formula	space group	case	theory	remark	result
diffusion of the B interstitial or interstitialcy along the Σ3 (112)[1-10] symmetric tilt grain boundary in diamond-cubic Si	-	charge state q = +1	DFT (PBEsol)	not checked against measurements; no finite-size charge correction	migration activation energy Ea,m parallel to [1-10] 1.64 eV; migration activation energy Ea,m parallel to [11-1] 1.73 eV; migration barrier along the easiest direction, referenced to bulk 0.51 eV
MoC (molybdenum carbide)	P-6m2	vacancy-mediated migration of Bi, occupying the C lattice site, associated with a missing C atom	PBEsol on r2SCAN geometries	not checked against measurements; activation energies built on it missed their lab check	migration energy in the (001) plane 3.66 eV; upper-bound activation energy for migration in three dimensions 4.85 eV; E_saddle,max (solute hops) − E_min (solute–vacancy pair) 3.66 eV
diffusion of the pair of substitutional P and a vacancy on Rh sites in bulk CsCl-type RhAl	-	-	r2SCAN meta-GGA	not checked against measurements	migration energy 3.53 eV
Mo₂C (molybdenum carbide)	Pbcn	Cr hopping between interstitial positions, a < c < b	PBEsol on r2SCAN geometries	not checked against measurements	energy barrier for migration parallel to [001] 0.96 eV; Em (3D) 1.44 eV; solution energy at the highest saddle point, relative to bulk Cr 5.15 eV
MoSi2	I4/mmm	interstitial Mo	DFT (PBEsol)	the same calculation in r2SCAN missed its lab check on diffusion in compounds; its lowest form is Mo on Si's site plus Si interstitial; a lower path may exist	Em in the basal plane 1.09 eV; transition-state energy for basal-plane migration, referenced to the unreconstructed defect 0.02 eV; activation energy for migration along [001] 2.37 eV; activated-state energy for defect transport in the c direction, measured from the unreconstructed structure 1.30 eV
Nb₂N (niobium nitride)	P-31m	vacancy-mediated migration of Bi, occupying the Nb lattice site, associated with a missing Nb atom	optB86b-vdW on r2SCAN geometries	not checked against measurements; activation energies built on it missed their lab check	migration energy in the (001) plane 4.17 eV; upper-bound activation energy for migration in three dimensions 4.55 eV; E_saddle,max (solute hops) − E_min (solute–vacancy pair) 4.17 eV
diffusion of the interstitial H along the coincidence interface of tetragonal MoSi2(110) with N-terminated TiN(111)	-	lattices matched 4:9 by surface cells, in-plane rotation 0.1°, TiN lattice strained to fit by 0.9% and 0.6%	r2SCAN meta-GGA	this method missed its lab check; an idealized interface	migration activation energy Ea,m parallel to [-111] 0.92 eV; in-plane migration barrier perpendicular to [-111] 0.92 eV; migration barrier along the easiest direction, referenced to bulk 0.56 eV; migration barrier in the easiest direction minus the bulk's, plus the segregation energy -0.79 eV
TaN (tantalum nitride)	P-6m2	vacancy-mediated migration of Au, occupying the N lattice site, associated with a missing N atom	r2SCAN meta-GGA	not checked against measurements; activation energies built on it missed their lab check	migration energy in the (001) plane 4.43 eV; upper-bound activation energy for migration in three dimensions 4.61 eV; E_saddle,max (solute hops) − E_min (solute–vacancy pair) 1.55 eV
Hf	P6₃/mmc	vacancy-mediated migration of Cd, occupying the Hf lattice site, associated with a missing Hf atom	optB86b-vdW on r2SCAN geometries	not checked against measurements	migration energy in the (001) plane 0.92 eV; upper-bound activation energy for migration in three dimensions 1.02 eV; E_saddle,max (solute hops) − E_min (solute–vacancy pair) 0.92 eV; impurity–vacancy binding energy (positive if attractive) 0.08 eV
Ta₅N₆ (tantalum nitride)	P6₃/mcm	vanadium hopping between interstitial positions	optB86b-vdW on r2SCAN geometries	not checked against measurements; a lower path may be missing; may be a little too low, as the path may rely on the cell's periodic images	migration energy in the (001) plane 3.89 eV; upper-bound activation energy for migration in three dimensions 6.52 eV; solution energy at the highest saddle point, relative to bulk V 4.84 eV
Ta₄N₃ (tantalum nitride)	I4/mmm	Mo hopping between interstitial positions, vacancy-ordered rock-salt structure	RPBE on r2SCAN geometries	not checked against measurements; a lower path may be missing	Em (3D) 2.37 eV; solution energy at the highest saddle point, relative to bulk Mo 10.26 eV
diffusion of the pair of substitutional B and a vacancy on Si sites along the (103)[010] symmetric tilt grain boundary in C11b WSi2	-	-	RPBE	not checked against measurements	migration activation energy Ea,m parallel to [010] 1.61 eV; migration activation energy Ea,m parallel to [-301] 2.22 eV; migration barrier along the easiest direction, referenced to bulk 0.97 eV; migration barrier in the easiest direction minus the bulk's, plus the segregation energy -0.77 eV
zircon-type O₄SiZr	-	N hopping between interstitial positions, path: the lowest for long-range travel, charge +3	DFT (PBEsol)	not checked against measurements	migration barrier 2.36 eV; volume of migration, defined as +∂Em/∂p 1.7 Å³; strain derivative of the migration barrier for biaxial strain in the (001) plane (tensile positive) 24 meV/%; minimum strain derivative of the migration barrier over orientations, uniaxial stress along [100] (tensile strain positive) -21 meV/%; (∂Em/∂ε)_max over orientations, uniaxial stress along [100], tension positive 43 meV/%
CoSi2	Fm-3m	Ir migration by the vacancy mechanism, on Co's site, paired with a vacancy of Co	RPBE on r2SCAN geometries	not checked against measurements; an upper bound; activation energies built on it missed their lab check	Em (3D) 2.20 eV; E_saddle,max (solute hops) − E_min (solute–vacancy pair) 1.65 eV
NbC (niobium carbide)	Fm-3m	vacancy-mediated migration of Pt, occupying the C lattice site, associated with a missing C atom	PBEsol on r2SCAN geometries	not checked against measurements; the ideal crystal is unstable in this method; activation energies built on it missed their lab check	Em (3D) 3.06 eV; E_saddle,max (solute hops) − E_min (solute–vacancy pair) 2.59 eV
TaC (tantalum carbide)	Fm-3m	vacancy-mediated migration of Na, occupying the Ta lattice site, associated with a missing Ta atom	optB86b-vdW on r2SCAN geometries	not checked against measurements; activation energies built on it missed their lab check	Em (3D) 5.34 eV; E_saddle,max (solute hops) − E_min (solute–vacancy pair) 3.19 eV
Pd₂Si (palladium silicide)	P-62m	vacancy-mediated migration of Li, occupying the Pd lattice site, associated with a missing Pd atom	PBEsol on r2SCAN geometries	not checked against measurements; the whole cell distorts, so it may depend on the cell's size; activation energies built on it missed their lab check	migration energy in the (001) plane 1.49 eV; upper-bound activation energy for migration in three dimensions 1.54 eV; E_saddle,max (solute hops) − E_min (solute–vacancy pair) 0.83 eV
Mo-Al compound Mo₃Al	Pm-3n	vacancy-mediated migration of Be, from substitutional Be on the Mo sublattice plus an Mo vacancy, the most stable pair having Be on an Al site	PBEsol on r2SCAN geometries	not checked against measurements; an upper bound; activation energies built on it missed their lab check	Em (3D) 2.84 eV; E_saddle,max (solute hops) − E_min (solute–vacancy pair) 2.16 eV
diffusion of the pair of substitutional S and a vacancy on Si sites along the coincidence interface of tetragonal MoSi2(110) with two sheets of graphene	-	4:13 coincidence cell, 13.9° rotation, graphene strained 2.1% and 1.8%	rev-vdW-DF2	the same calculation in r2SCAN missed its lab check; an idealized interface	migration activation energy Ea,m parallel to [-111] 0.87 eV; in-plane migration barrier perpendicular to [-111] 0.87 eV; migration barrier along the easiest direction, referenced to bulk -0.21 eV
Ir-Al compound IrAl	Pm-3m	vacancy-mediated migration of Ge, occupying the Ir lattice site, associated with a missing Ir atom	RPBE on r2SCAN geometries	not checked against measurements; an upper bound; activation energies built on it missed their lab check	Em (3D) 4.09 eV; E_saddle,max (solute hops) − E_min (solute–vacancy pair) 1.04 eV
anatase O₂Ti	I4₁/amd	Ag hopping between interstitial positions, path: the lowest for long-range travel, charge +1	DFT (PBEsol)	not checked against measurements	migration barrier 0.84 eV; volume of migration, defined as +∂Em/∂p 5.3 Å³; strain derivative of the migration barrier for biaxial strain in the (001) plane (tensile positive) 18 meV/%; minimum strain derivative of the migration barrier over orientations, uniaxial stress along [100] (tensile strain positive) -97 meV/%; (∂Em/∂ε)_max over orientations, uniaxial stress along [100], tension positive 113 meV/%
zinc-blende ZnS	F-43m	La migration by the interstitial mechanism, path: the lowest for long-range travel, charge +3	r2SCAN meta-GGA	not checked against measurements	migration barrier 0.89 eV; volume of migration, defined as +∂Em/∂p 3.1 Å³; strain derivative of the migration barrier for biaxial strain in the (001) plane (tensile positive), minimum over orientations -19 meV/%; rate of change of the diffusion barrier with equibiaxial tensile strain in the (001) plane, highest value over orientations -7 meV/%; minimum strain derivative of the migration barrier over orientations, uniaxial stress along [110] (tensile strain positive) -48 meV/%; (∂Em/∂ε)_max over orientations, uniaxial stress along [110], tension positive 32 meV/%
Au	Fm-3m	vacancy-mediated migration of Hf, occupying the Au lattice site, associated with a missing Au atom	optB86b-vdW on r2SCAN geometries	not checked against measurements	Em (3D) 1.46 eV; E_saddle,max (solute hops) − E_min (solute–vacancy pair) 1.46 eV; impurity–vacancy binding energy (positive if attractive) 0.05 eV
c-BN	-	diffusion of N-site O via N vacancies, path: the lowest for long-range travel, charge +2	HSE06 hybrid DFT	the pair may not be bound; not checked against measurements	migration barrier 7.02 eV